orthorhombic silicon diselenide, n-type carriers / r2SCAN + SOC / Seebeck coefficient at 600 K (doping 1e+18 per cm³): -548 μV/K / Seebeck coefficient at 600 K (doping 1e+19 per cm³): -351 μV/K / Seebeck coefficient at 600 K (doping 1e+20 per cm³): -168 μV/K / Seebeck coefficient at 600 K (doping 1e+21 per cm³): -59 μV/K
GaAlSbAs (R3m), at 600 K / r2SCAN+rVV10 / lattice thermal conductivity within one 100 nm grain (a): 6.7 W/(m K) / lattice thermal conductivity within one 100 nm grain (b): 6.7 W/(m K) / lattice thermal conductivity within one 100 nm grain (c): 5.9 W/(m K)
monoclinic gallium(III) sulfide / r2SCAN / highest phonon frequency: 429 cm-1 / highest longitudinal phonon frequency at gamma: 429 cm-1 / mean phonon frequency: 230 cm-1 / Debye temperature of the mean phonon frequency: 441 K / widest phonon gap: 52 cm-1 / zero point energy: 42.7 meV/atom [experiment: Ga2S3 (γ, F-43m): zone-centre LO phonon = 10.8 THz (298 K, infrared reflectivity)]
MgTiRhGa (F-43m) / r2SCAN / strongest infrared line: 167 cm-1 / strongest infrared line's intensity: 1239 km/mol / total infrared intensity: 1881 km/mol / highest polar longitudinal frequency: 342 cm-1
LuTa$_3$O$_9$ (P2$_1$/m, monoclinic) / r2SCAN / formation energy: -3.29 eV per atom
Bi$_3$Se$_4$ (R$\bar{3}$m, rhombohedral) / r2SCAN+rVV10 / percent change of axes for 1 percent of volume (a): 0.08 / percent change of axes for 1 percent of volume (c): 0.83
zinc-blende aluminum phosphide, inner-shell 2p3/2 electrons of Al atoms / HSE06 / binding energy from the valence band top: 72.29 eV
Y$_2$SnTe$_4$ (C2/m, monoclinic), n-type carriers / r2SCAN + SOC (remark: The undoped crystal's own electrons and holes change the coefficient by 10 μV/K or more up to 10¹⁸ per cm³ at 600 K and up to 10¹⁹ at 900 K, and the second set's often at heavier doping and lower temperature too. Those values hang on the gap, and on giving electrons and holes the same relaxation time. r2SCAN usually makes a gap too narrow. HSE06 gives these bands a gap of 0.77 eV) / Seebeck coefficient at 900 K (doping 1e+18 per cm³): -203 μV/K / Seebeck coefficient at 900 K (doping 1e+19 per cm³): -391 μV/K / Seebeck coefficient at 900 K (doping 1e+20 per cm³): -258 μV/K / Seebeck coefficient at 900 K (doping 1e+21 per cm³): -90 μV/K